{"formula": "PbGe₄S₂Se₃", "sg": "R3m, #160", "xc": "HSE", "calculated direct gap Eg,dir [eV]": 0.846}
{"formula": "Zr4CN3", "sg": "Amm2", "xc": "r2SCAN+SOC", "volume per atom [Å3/atom]": 12.6}
{"formula": "HfTaTi₂N₄", "sg": "Pmm2, #25", "case": "on the lattice of HfZrTi2N4", "xc": "GGA-PBEsol", "intrinsic resistivity at 300 K [μΩ cm]": 23.6}
{"formula": "In₄PN₂Sb", "sg": "P4̄m2, #115", "xc": "MS-B86bl", "formation energy from the elements [eV per atom]": 0.26}
{"formula": "CoSi", "sg": "C2/m, #12", "xc": "MS-B86bl", "remark": "doubtful: it includes the strain energy of another functional's geometry", "formation energy from the elements [eV per atom]": -0.50, "measured": "CoSi (P213): formation enthalpy -100.8 kJ/mol (298 K)"}
{"formula": "W3Fe", "sg": "R-3m", "xc": "PET-OMat-S (machine-learned potential)", "arithmetic mean of the Voigt and Reuss shear moduli [GPa]": 78.95, "VRH Young's modulus [GPa]": 213.6, "Poisson's ratio (Voigt–Reuss–Hill average)": 0.352, "polycrystalline P-wave velocity [km/s]": 4.510, "polycrystalline transverse sound velocity [km/s]": 2.153, "Debye temperature ΘD from the average sound velocity [K]": 293.6}
{"formula": "BiCuSeO", "sg": "P4/nmm, #129", "case": "+0.75% biaxial strain in the (001) plane", "xc": "GGA-PBEsol", "calculated direct gap Eg,dir [eV]": 0.283}
{"formula": "ZrSnS₂Te₂", "sg": "P3m1, #156", "case": "-0.75% uniaxial strain along [11-20]", "xc": "rVV10", "unit-cell edge length a [Å]": 3.912, "lattice parameter c [Å]": 12.72, "theoretical density [g/cc]": 5.237, "avg. NN distance rNN [Å]": 2.739, "shortest Sn–neighbor distance in the first coordination shell [Å]": 2.673, "longest Sn–neighbour distance in the first coordination sphere [Å]": 2.975}
{"formula": "NiAs-type IrSn", "sg": "P6₃/mmc, #194", "xc": "SOGGA", "remark": "without LO-TO splitting", "ω_max(Γ) [cm^-1]": 181}
{"formula": "NbNiCd", "sg": "F4̄3m, #216", "xc": "r²SCAN", "formation energy from the elements [eV per atom]": 0.25}
{"formula": "ZnIn₄Sb₄S", "sg": "R3m, #160", "xc": "GGA-PBEsol", "lowest optical phonon frequency at Γ (imaginary shown as negative) [cm^-1]": 20.34}
{"formula": "SrAg₂Se₂", "sg": "P3̄m1, #164", "xc": "vdW-DF2", "remark": "without LO-TO splitting", "ω_max(Γ) [cm^-1]": 143}